First-principles data

Calculations on MnFe₄Pt₂Ni₃ in #6 with MACE-MPA-0 (machine-learned potential) yield a G_H of 82.17 GPa, a Young's modulus (Voigt–Reuss–Hill average) of 214.3 GPa, a polycrystalline Poisson's ratio ν (Hill average) of 0.304, a longitudinal sound velocity v_l (polycrystalline) of 5.150 km/s, a v_t (polycrystal) of 2.734 km/s and a Debye temperature derived from elastic moduli of 389.3 K. Calculations on Cd₃SSeTe in #156 with PBEsol (remark: doubtful) yield a G_H of 12.29 GPa, a Young's modulus (Voigt–Reuss–Hill average) of 34.06 GPa, an elastic stiffness coefficient c11 of 68.35 GPa, an elastic stiffness coefficient c12 of 44.26 GPa, an elastic stiffness coefficient c13 of 35.68 GPa and an elastic stiffness coefficient c33 of 80.19 GPa.